Computed values

Compound  Space group  Theory  Remark  Isotropic aggregate VP [km s⁻¹]  Transverse sound velocity vt of the polycrystalline aggregate [km s⁻¹]  Elastic Debye temperature θD [K]  experiment
MgZnCdSe2Te  Cm  PBEsol  -  3.797  1.853  205.4  -
Ge3 Mo1 Si1 W1  Cm, #8  PBEsol  -  6.349  3.962  533.3  -
Ge8 Pb1 Sn3  Cm, #8  PBEsol  -  3.994  2.266  250.2  -
Ti2LiAl3  Cmmm  PBEsol  -  7.381  4.413  582.1  -
Br1 Cl1 Pb3 S2  Cm, #8  PBEsol  -  2.177  1.112  117.5  -
Co1 Fe1 Pt4 Ta2  Cmmm, #65  PBEsol  -  4.991  2.721  371.7  -
V3Ru  Pm-3n  PET-OMAD-S (machine-learned potential)  -  6.524  3.332  471.7  -
Ba2HfFeO6  Fm-3m  PET-OMat-S (machine-learned potential)  -  5.106  2.742  377.8  -
As2 Ga5 P3  Imm2, #44  PBEsol  -  5.553  3.243  387.6  -
VFe2  I4/mmm  PBEsol  doubtful  6.573  3.491  515.9  -
Al4 As1 P7 Sr6  P1, #1  PBEsol  -  5.262  3.009  342.8  -
Cu1 Eu1 Ir1 Zn1  R3m, #160  PBEsol  -  3.381  1.835  228.2  -
galena (PbS)  Fm-3m  PBEsol  -  3.668  2.064  231.7  longitudinal speed of sound = 3450 m/s (300 K, ultrasonic pulse-echo), transverse speed of sound = 1910 m/s (NaCl type), Debye temperature = 227 K (cubic, single crystal)
Ta3 Zn2 Zr1  Fmm2, #42  PBEsol  -  4.616  2.394  311.0  -
Ta2Ru3Al  Cmmm  PBEsol  -  5.490  2.768  377.0  -
Mg2Cd2SeS3  Pmm2  PBEsol  -  5.253  2.953  364.7  -
B1 In3 N4  P-43m, #215  PBEsol  -  6.366  3.405  489.1  -
Rh1 Sc1 Zn4  F-43m, #216  SevenNet-0 (machine-learned potential)  -  3.981  1.356  184.7  -
N1 Ni6 Zn2  Fm-3m, #225  PET-OMat-S (machine-learned potential)  -  5.661  2.917  439.9  -
CaNiZn  Imma  PBEsol  -  4.668  2.387  311.6  -
Li2YLuS4  I-4m2  PBEsol  -  5.138  3.058  375.7  -
Ag2 Sb1  Fm-3m, #225  SevenNet-l3i5 (machine-learned potential)  -  2.970  0.710  83.84  -
Al6 Cu1 Ni5  Immm, #71  r²SCAN  -  6.931  3.946  542.9  -
ScCu4Ga  F-43m  HSE06  -  5.195  2.881  396.8  -